ordered Al<sub>0.75</sub>Ga<sub>0.25</sub>Sb (P-43m) by SCAN (remark: doubtful: it includes the strain energy of another functional's geometry) → mixing energy relative to GaSb and AlSb in the F-43m structure 2.748 meV atom⁻¹